Computed values

1. Sc2SiSe [I4_1/amd, No. 141]: DFT-r2SCAN cell volume per atom 20.5 A^3/atom
2. CuAl2AsSe2 [I-4m2]: r²SCAN+rVV10 cell volume per atom 21.8 A^3/atom
3. SrBi4Ti4O15 [Cmc21]: r²SCAN+rVV10 cell volume per atom 12.5 A^3/atom
4. Ca4MgPb3 [I4/mcm, No. 140]: DFT-r2SCAN cell volume per atom 29.6 A^3/atom
5. YTi2Al4 [I4/mmm]: DFT-r2SCAN cell volume per atom 18.4 A^3/atom
6. YCu4Hg [F-43m, No. 216]: DFT-r2SCAN cell volume per atom 15.2 A^3/atom
7. Ca4ZnO5 [R-3m, No. 166]: DFT-r2SCAN cell volume per atom 12.8 A^3/atom
8. AuI2 [P-1]: r²SCAN+rVV10 cell volume per atom 34.1 A^3/atom
9. Ag2In2TeS3 [C2, No. 5]: DFT-r2SCAN cell volume per atom 26.7 A^3/atom
10. GaSn2Bi [R3m, No. 160]: r²SCAN+rVV10 cell volume per atom 33.3 A^3/atom
11. GaO [Imm2]: DFT-r2SCAN cell volume per atom 15.3 A^3/atom
12. Cd2SiO4 [Imma]: DFT-r2SCAN cell volume per atom 12.0 A^3/atom